According to ωB97M-V//PBE0-D3(BJ), the gas-phase reaction ZrCp2(OH)2 → ZrCp2(OH) + OH (remark: not checked against measurements) has a bond dissociation energy at 298 K (as an enthalpy) of 440.6 kJ mol⁻¹, a free energy change ΔG for the reaction at 298 K, 1 bar of 389 kJ mol⁻¹, a free energy change ΔG for the reaction at 500 K, 1 bar of 354 kJ mol⁻¹ and a free energy change ΔG for the reaction at 700 K, 1 bar of 321 kJ mol⁻¹.

According to LAK on r²SCAN geometries, an O atom (bonded to 2 In, 1 Ga and 1 Zn at 1.87 to 2.30 Å) in InGaZnO4 in a low-density amorphous state at 4.75 g/cm³ (defect-free quenched configuration #2) (remark: such values missed their lab check; a learned potential made the glass) has a nuclear quadrupole coupling constant C_Q of ¹⁷O of -2.12 MHz.

At the r2SCAN meta-GGA level, Y-doped monoclinic Hf0.5Zr0.5O2 (P21/c) with Y on 12.5% of cation sites and charge-compensating vacancies on 3.12% of O sites (epitaxial constraint: polar phase (001), biaxial strain -2%, orientation of lowest energy for this phase, 1 SQS, Hf14Zr14Y4O62) (remark: not checked against measurements) shows an average clamped static dielectric constant of 17.7, a clamped out-of-plane static dielectric constant with the long axis normal to the film and the 2-fold axis in-plane of 15.8, an average ion-clamped dielectric constant ε∞ of 4.58, a lowest principal static κ at fixed strain of 15.5, an intermediate principal static κ at fixed strain of 18.3 and a maximum principal value of the clamped static dielectric tensor (constant strain) of 19.3.

At the HSE06 hybrid DFT level, a missing O atom (v_O) in α-quartz germanium dioxide (global-minimum configuration found for each charge state) (remark: not checked against measurements) shows a relaxation volume for q = +2, EF at the VBM of -18.8 Å^3, a relaxation volume at charge +2, Fermi level at the bottom of the conduction band of -0.8 Å^3, a change in formation energy per unit tensile biaxial strain in the (001) plane for charge state +2 with the Fermi level at the valence band maximum of 112 meV/%, a strain sensitivity of the defect formation energy under [100] uniaxial tensile stress, signed minimum over orientations (q = +2, Fermi level at VBM) of -38 meV/% and a formation energy change per unit tensile strain under [100] uniaxial stress, highest value over orientations, q = +2, EF at the valence band maximum of 100 meV/%.

At the PBE0-D3(BJ)//ωB97X-D3(BJ) level, the gas-phase dissociation InCl2(NEtMe) → InCl(NEtMe) + Cl (remark: not checked against measurements) shows a bond dissociation energy (BDE) at 0 K of 3.60 eV.

At the r²SCAN + a Boltzmann size-effect model level, cubic Li-Ir-Ga compound LiIrGa2 (space group Fm-3m) ((001) surface orientation, in-plane transport direction orthogonal to [110], no grain boundaries, purely diffuse surface scattering) (remark: not checked against measurements; its bulk resistivity comes from a calculation that missed its lab check) shows a thin-film resistivity at 295 K and 5 nm thickness of 27.0 μΩ-cm, a thin-film resistivity at 295 K and 10 nm thickness of 22.2 μΩ-cm and a thin-film resistivity at 295 K and 20 nm thickness of 19.7 μΩ-cm.

At the r²SCAN-D4//ωB97M-V level, the gas-phase reaction RhCp(chd) + NH3 → Rh(NH2)(chd) + CpH (chd: 1,3-cyclohexadiene) (remark: not checked against measurements; the saddle lies below the separated products; the barrier from the reactants' complex may be much higher) shows a one-step activation enthalpy at 298 K relative to the separated reactants of 134.1 kJ mol⁻¹.

According to PBEsol + harmonic transition-state theory on rescaled r²SCAN geometries and vibrations, H migration by the interstitial mechanism in Mo3Al (space group Pm-3n) (no tunneling) (remark: not checked against measurements) has a base-10 logarithm of the diffusivity D (m²/s) at 100 °C of -11.5, a base-10 logarithm of the diffusivity D (m²/s) at 400 °C of -9.4, a base-10 logarithm of the diffusivity D (m²/s) at 800 °C of -8.4, a diffusion activation energy Q (from the slope of the Arrhenius plot at 400 °C) of 0.35 eV and a base-10 logarithm of the Arrhenius prefactor for diffusion in m²/s at 400 °C of -6.8.

According to ωB97M-V//ωB97X-D3(BJ), the gas-phase dissociative ionization e⁻ + SiMe(NH2)3 → SiMe(NH2)2 + NH2⁺ + 2 e⁻ (remark: not checked against measurements) has a thermochemical threshold Eth(0 K) of 15.95 eV.

According to r²SCAN-D4/SMD//B3LYP-D4, the aq. reaction producing SiHF(GeH3)2 + H2 from HF + SiH2(GeH3)2 (undissociated species, c = 1 mol/L, pure H2O as implicit solvent only) (remark: checked against only a few measurements; the continuum hydrates HF too weakly) has a change in Gibbs energy on reaction at 25 °C of -81.6 kJ mol⁻¹.

At the r²SCAN+rVV10 level, Sc-substituted wurtzite AlN (41.7% cation-site substitution) (Al28Sc20N48 SQS (one configuration), (0001) film strained biaxially by -2%, homogeneous +P to -P or reverse switching through the layered hexagonal structure) (remark: not checked against measurements) shows an activation barrier for ferroelectric switching of 311.7 meV per formula unit and an energy of the switched state referenced to the as-built state, dopants staying on the same sites of -2.8 meV per formula unit.

At the r²SCAN+rVV10 level, Li and Nb co-doped wurtzite GaN (16.7% and 16.7% of cation sites, respectively) (relaxed lattice parameters and positions (zero stress), one Ga32Li8Nb8N48 SQS, no configurational averaging) (remark: not checked against measurements; the gap is narrow, which makes responses unsure) shows a basal-plane static dielectric constant at fixed strain of 13.12 and a static dielectric constant parallel to c at constant strain, ε∥^S of 18.20.

At the DFT-LDA level, a parallel bilayer of MoS2 in AbA BcB stacking (at -4% biaxial strain, sites lettered from the bottom, anions in capitals) (remark: not checked against measurements) shows a spacing of the atomic planes bounding the van der Waals gap of 2.975 Å, an electrostatic potential of the top vacuum region relative to the bottom one of -62.8 mV, an interlayer shear mode of rigid layers of 24.1 cm^-1, a layer-breathing mode (LBM) frequency for rigid layers of 35.1 cm^-1, a K-point splitting of the top two valence bands of 68 meV and an avg. ESP at upper-layer atoms minus avg. ESP at lower-layer atoms of -58.9 mV.

At the r²SCAN ΔSCF on r²SCAN+rVV10 geometries level, a W atom (in F5W; bonded to 5 F, and to 2 O of the surface) of the adsorbed product of the step O-H* + WF6 → O-WF5* + HF on hydroxylated monoclinic HfO2(-111), with 2.3 terminal OH and 2.3 bridging OH per nm² (coverage 0.76 per nm²) (remark: its lab check passed, but had no case like this; its calibration, in a metal, may not carry over; the product may have lower forms; less sure, as electrons probably drifted into a level that the hole pulls down; functionals disagree widely; less sure for a transition metal in a compound) shows a W 4f7/2 core ionization energy (relative to the vacuum level of the surface with no adsorbate, calibrated using one experimental peak) of 41.63 eV.

At the r²SCAN on HSE06 geometries level, a substitutional Ag dopant (Ag_Si) in Si (silicon) (charge -1, spin 1, about C3v symmetry, nucleus: Si with 4 Si at 2.35 to 2.36 Å, 6.02 Å from the atom with the most spin, mean of 3 alike) (remark: the ground state is unsure) shows a N↑ − N↓ in the atom's Voronoi cell of 0.021 electrons.

At the r²SCAN+rVV10 level, one Ta atom on suspended single-layer 1T-ZrS2 with a closest-spaced pair of V_S, one per face (at the site where it adsorbs) shows a Ta Bader charge of 0.85 e, a Hirshfeld magnetic moment of Ta of 0.06 Bohr magnetons, a total spin moment of the cell of 1 Bohr magnetons, a shortest Ta-S distance of 2.33 Å and a shortest Ta-Zr distance of 2.89 Å.

According to CCSD(T)//ωB97X-D3(BJ), the gas-phase EI fragmentation MnOF2 + e⁻ → [MnF2]⁺ + O + 2e⁻ (remark: not checked against measurements; some of this molecule's thresholds have a large triples correction; spin-contaminated) has a thermochemical threshold Eth(0 K) of 13.97 eV.

At the ωB97M(2)//PBE0-D3(BJ) level, the gas-phase reaction SeMe(nPr) → SeMe + nPr shows a bond dissociation energy at 298 K (as an enthalpy) of 264.2 kJ mol⁻¹.

According to rev-vdW-DF2, SiF/Rh(111) (A = 1.01 nm²) (remark: at best metastable in rev-vdW-DF2; lies above a mixture of thinner and denser layers in rev-vdW-DF2) has an average formation energy per adsorbate at a coverage of 13.9 nm⁻², relative to gas-phase HF, SiH4 and H2 of -2.10 eV.

According to rev-vdW-DF2, CpH adsorbed on Si-terminated MnP-type RhSi(011) (axes b < a < c) (remark: this method missed its lab check) has an adsorption energy E_ads (negative = bound) of -1.77 eV and a formation energy referenced to gas-phase CH4 and H2 of 4.23 eV.

According to harmonic transition-state theory on RPBE//rev-vdW-DF2, the reaction SiCl2F2* → SiClF2* + Cl* on Co/Si-terminated CoSi(100) (remark: DFT didn't follow the whole path) has a log10(k_rev/s⁻¹) at 300 °C, per site at unit coverages of -0.5 and a reactive sticking coefficient at 300 °C (log10) of -11.6.

At the rev-vdW-DF2 level, the surface step SiH4* + F* → SiH3* + HF* on an Mo(110) slab carrying 10.7 preadsorbed F atoms per nm² (A = 1.12 nm²) (remark: not checked against measurements; the layer rearranges into a higher form than its reference, and a lower one may exist; an adsorbed state may be short-lived; it may split as it lands; the layer has a lower arrangement that the search missed) shows a surface reaction energy ΔE, each adsorbate in its own cell of 0.14 eV.

According to RPBE//rev-vdW-DF2, the dissociation of adsorbed CH2CCH2 into adsorbed CH2CCH and H on Ir(111) (remark: not checked against measurements) has a surface reaction energy ΔE, each adsorbate in its own cell of -0.10 eV.

According to rev-vdW-DF2, the reaction NH2* → NH* + H* on Si-terminated tetragonal MoSi2(112) (remark: this method missed its lab check) has a reaction barrier measured from the adsorbed reactant of 1.67 eV.